Computed values

Task: estimate the r²SCAN+rVV10 result for O-substituted β-Si3N4(10-10) (initially bare, 2 N → 3 O per site, 6.0 sites/nm²) (in-plane supercell area: 1.32 nm2) (remark: from a provisional projection; the slab may be too thin).
Answer: ⟨ICOHP⟩ of intact Si–N back bonds before modification (lifted surface Si bearing 3 added O) -9.50 eV and average ICOHP(Si–N) after modification over the back bonds that remain intact for a lifted surface Si bound to 3 added O -8.01 eV

Task: estimate the r²SCAN+rVV10 result for initially clean AlN(10-10) with 1.1 nm⁻² of N replaced, each by 3 Cl (in-plane supercell area: 0.93 nm2) (remark: from a provisional projection).
Answer: ICOHP_avg,before of retained Al–N back bonds for surface Al that ends up bonded to 1 added Cl -5.81 eV and final-state average ICOHP of the unbroken back bonds to N of surface Al atoms having 1 added Cl neighbours -5.59 eV

Task: estimate the r²SCAN+rVV10 result for initially bare TiN(111), ending in Ti, after replacing 1.1 N per nm² by 3 Cl each (in-plane supercell area: 0.93 nm2) (remark: from a provisional projection; its electronic state is in doubt).
Answer: ICOHP_avg,before of retained Ti–N back bonds for surface Ti that ends up bonded to 1 added Cl -3.16 eV and final-state average ICOHP of the unbroken back bonds to N of surface Ti atoms having 1 added Cl neighbours -3.26 eV

Task: estimate the r²SCAN+rVV10 result for the GaN(10-10) surface carrying 18.3 adsorbed fluorine atoms per nm², with no adsorbates beforehand (in-plane supercell area: 0.99 nm2) (remark: a rebuilt layer, which a real surface needn't reach; from a provisional projection).
Answer: ⟨ICOHP⟩ of intact Ga–N back bonds before modification (lifted surface Ga bearing 4 added F) -7.83 eV and average ICOHP(Ga–N) after modification over the back bonds that remain intact for a lifted surface Ga bound to 4 added F -6.16 eV